First-principles data

At the rev-vdW-DF2 level, the band of the O-H stretch of hydrogen-bonded OH bonded to Si (mixed with the O-H stretch of weakly hydrogen-bonded OH bonded to Si; the higher in wavenumber of 2 such; one mode per cell) at the reacting site before the step O-H* + O-Si(nPr)Cl2* → (O)2Si(nPr)Cl* + HCl (earlier: Si(nPr)Cl3 binds at O-H and loses Cl as HCl) on a-SiO2 with 4.1 surface OH sites per nm² (cell area 1.5 nm²) (remark: such values missed their lab check in r2SCAN+rVV10; one small patch, and a learned potential made the glass) shows a harmonic vibrational wavenumber ν̃ of 3579 1/cm.
According to harmonic transition-state theory on r2SCAN+rVV10//rev-vdW-DF2, NH(ads) + O(ads) → OH(ads) + N(ads) on Al/Ru-terminated RuAl(110) (remark: the same calculation in rev-vdW-DF2 missed its lab check on barriers; the slab's lower magnetic state isn't used) has a log10(kf/s⁻¹) at 200 °C, per site at unit coverages of -2.4, a log10(kf/s⁻¹) at 300 °C, per site at unit coverages of 0.3, a log10(kf/s⁻¹) at 400 °C, per site at unit coverages of 2.3 and a log10 kb (s⁻¹ per site, unit coverages) at 300 °C of 4.3.
At the ωB97M-V/SMD//B3LYP-D4 with 12 explicit outer waters level, [Ir(NH3)4(H2O)2]⁴⁺ in the aqueous phase (geometry: octahedral, multiplicity: 2) (remark: a structure keeps a stray imaginary mode; a species often fell apart among outer waters) shows a Σq_IAO(outer H2O) of 0.87 e.
At the r2SCAN meta-GGA level, Mg on Ga's site next to O on As's site in zinc-blende GaAs [F-43m] (charge -2, Cs symmetry, local vibrational mode: the 2nd highest of 3, shared by the defect's O and Mg) shows a harmonic ¹⁶O → ¹⁸O isotope shift for the defect O atom of -20.9 1/cm and a ²⁴Mg → ²⁶Mg isotope shift of the harmonic frequency (defect Mg atom substituted) of -3.9 1/cm.